Compound; Case; Method; Remark; O 1s XPS binding energy referred to the vacuum level of the surface before adsorption and calibrated to a single measured peak [eV]; O 1s binding energy shift relative to the substrate peak [eV]
(101) surface of α-cristobalite SiO2 with a single-silanol density of 4.9 nm⁻²; "surface O atom (bonded to H and Si, and to Ga of the adsorbate; level with the adsorbate-free surface's top heavy atom) beside the adsorbed product of the step Ga-O-H* + HfCl4 → Ga-O-HfCl3* + HCl (earlier: GaMe3 binds at O-H and loses Me as CH4, then H2O replaces the grafted group's Me with OH, releasing CH4 (twice)), θ = 0.61 nm⁻²"; HSE06 ΔSCF on r2SCAN+rVV10 geometries; "its lab check passed, but had no case like this; the product may have lower forms"; 539.94; 1.99